an optimally tuned hybrid (PBE-based, with a spin-orbit correction) predicts that Cs3Ag3Bi2 in R-3m has a calculated excess of the least direct gap over the band gap, by the optimally tuned hybrid of 0.34 eV.

r²SCAN predicts that TaTeI in #160 has a calculated excess of a free layer's least direct gap over its band gap of 0.22 eV, a depth of a free layer's highest filled level below the vacuum's of 4.18 eV, a step in the vacuum level across a free layer of 1.47 eV, a calculated excess of a free layer's band gap over the crystal's of 0.24 eV and a net moment of a free layer of 0 μB per nm².

PBE predicts that Cs4Ag3F12 in Im-3 has a largest atomic moment of 0.16 μB, a magnetisation of 0.03 T, a size of the spin polarisation at Fermi level of 99 % and a lead of parallel spins over the best other order of 2 meV per magnetic atom.

r²SCAN gives Rb$_{3}$BiF$_{6}$ in #148 an energy of formation of -2.8 eV per atom.

r2SCAN+U gives Mg$_{2}$NiO$_{3}$ in #71 a density of 4.65 g/cm³ and an energy above competing phases of 2 meV/atom.

r2SCAN+U gives Mg5Ni2O8 in P42/mmc a volume of 10 Å³ per atom.

r2SCAN+rVV10 predicts that cubic perovskite lead manganite has a calculated band gap of 0.2 eV.

r²SCAN predicts that LuY$_{2}$Ni$_{3}$Pb$_{3}$ in #38 has a net moment of 0.0 μB per atom.

r²SCAN gives Li$_{2}$BeH$_{4}$ (lithium tetrahydridoberyllate) in #14 a net moment of 0.0 μB per atom.

r²SCAN predicts that V2Be3B in P63/mmc has a net moment of 0.0 μB per atom.

r²SCAN predicts that KMgAlF6 in P4mm has a net moment of 0.0 μB per atom.

r²SCAN gives BaThAt$_{6}$ in #148 an energy of formation of -1.4 eV per atom.

r²SCAN gives Tl$_{2}$BaTe$_{4}$ in #125 a density of 6.38 g/cm³, an energy above competing phases of 55 meV/atom, a cohesive energy of 2.90 eV/atom and a states at Fermi level of 0.01 per eV per atom.

r²SCAN gives PbSnSe$_{2}$ in #166 an energy of formation of -0.5 eV per atom.

r²SCAN predicts that Heusler ScPd$_{2}$Pb has a volume of 18 Å³ per atom.

PBE predicts that Li$_{3}$I$_{2}$Br in #131 has a calculated least direct gap of 3.81 eV.

r²SCAN predicts that EuPd$_{2}$AuP in #129 has a density of 10.40 g/cm³, an energy above competing phases of 29 meV/atom, a cohesive energy of 4.26 eV/atom and a states at Fermi level of 0.65 per eV per atom.

r2SCAN+rVV10 gives TlBe$_{2}$F$_{5}$ in #150 a calculated least direct gap of 5.97 eV.

r²SCAN gives NiVReO$_{6}$ in #102 a calculated band gap of 0.0 eV.

HSE06 gives Ba2TeS3 in Pmc21 a calculated band gap of 1.4 eV.

r2SCAN+rVV10 gives CaAuBi in F-43m a bulk modulus of 61 GPa.

HSE06 predicts that SrTaO$_{2}$N (strontium tantalum oxynitride) in #2 has a volume of 14 Å³ per atom.

PBE gives Lu$_{4}$Os$_{3}$Ga$_{5}$ in #38 a density of 12.53 g/cm³, an energy above competing phases of -8 meV/atom, a cohesive energy of 5.08 eV/atom and a states at Fermi level of 0.64 per eV per atom.

r²SCAN gives MnAlO(PO$_{4}$) in #12 a shear modulus of 50 GPa and a Young's modulus of 126 GPa.